Simulation summary

Formula	Space group	System	Method	Remark	Result	observed
Fe2Ni3Cu	P4/mmm	(1 0 1) surface, 12.1 Å thick layer	DFT (PBEsol)	-	density of states N(E) averaged over approximately E_F ± 0.2 eV 0.817 states/eV per atom; spin polarisation in the vicinity of the Fermi level -50.55 %; maximum site-projected spin moment 2.867 Bohr magnetons	-
Zr2IrPtSi2	Pmn21	-	MACE-MPA-0 (machine-learned potential)	-	bulk modulus B 193 GPa	-
BeHgZn2S4	R3m	(11-20) surface, 9.4 Å thick layer	hybrid DFT (HSE06)	-	electron affinity 3.67 eV	-
Ga2BP3	P3m1	(11-20) surface, 3.6 Å film	HISS	-	calculated minimum direct energy gap 2.823 eV	-
ZnBi2F8	C2/m	(0 1 0) surface, 7.3 Å thick layer	PET-MAD-S 1.6 (machine-learned potential)	-	surface energy 0.47 J m⁻²	-
Au2PdSn	I-4m2	(1 0 0) surface, 6.1 Å thick layer	MACE-MPA-0 (machine-learned potential)	-	surface energy 0.76 J m⁻²	-
HgVO3	P-1	sheet, 1 layer	rVV10	-	electron effective mass m* 1.39 m0	-
HfZr2MoN4	P3m1	C_N (next to 3 Hf and 3 Mo), substituted fraction x = 1/16	DFT (r2SCAN)	-	substitutional energy 0.61 eV	-
α-As2Te3	C2/m	Al substituting for As (3-fold site), 1 in 12	HSE06+D3(BJ)	-	calculated maximum gap around the Fermi energy 0.656 eV; calculated energy gap between occupied and unoccupied states 0.656 eV	undoped As2Te3 (C2/m): band gap = 1.0 eV (298 K)
Mg2Sc6CO	Fm-3m	Cd_Mg, substituted fraction x = 1/6	vdW-DF2	-	density of states N(E) averaged over approximately E_F ± 0.4 eV 0.928 states/eV per atom	-
CoSn2	I4/mcm	Ge_Co, substituted fraction x = 1/8	DFT (r2SCAN)	-	density of states N(E) averaged over approximately E_F ± 0.4 eV 0.512 states/eV per atom	-
Sc5CO5	C2/m	Sc_i^0, relative to the pure elements, supercell of 33 atoms	r2SCAN+D3(BJ)	doubtful: it includes the strain energy of another functional's geometry	formation energy -0.97 eV	-